| Crystal | Symmetry | Theory | Result |
|---|---|---|---|
| Zn3Mg2Ca4 | No. 12 | r²SCAN | reflectivity (450 nm) 57 %; reflectivity (550 nm) 67 %; reflectivity (633 nm) 74 %; reflectivity (650 nm) 75 % |
| BeHg4Se5 | No. 82 | r2SCAN+rVV10 | effective mass of electrons 0.03 m_0 |
| Al3CrSc2 | No. 194 | r²SCAN | formation energy from the elements -0.46 eV atom⁻¹ |
| ZrCrSe3 | No. 148 | r²SCAN | average atomic basin volume of chromium from Bader analysis 11.5 Å³; average atomic basin volume of zirconium from Bader analysis 14.0 Å³; average atomic basin volume of selenium from Bader analysis 29.2 Å³ |